DFT results

Task: estimate the PBEsol ΔSCF on r2SCAN+rVV10 geometries result for a surface Cu atom (bonded to 8 Cu, and to C of the adsorbate; level with the adsorbate-free surface's top heavy atom; one of 4 alike) beside reacted W(CO)6 (split into C5O5W (on Cu) and CO (on Cu)) on bare Cu(100) surface (0.99 nm⁻² coverage) (remark: its lab check passed, but had no case like this; other products may be lower).
Answer: Cu 2p3/2 binding energy (referenced to the Fermi level, calibrated to one measured line) 932.89 eV and Cu 2p3/2 CLS relative to the substrate component 0.08 eV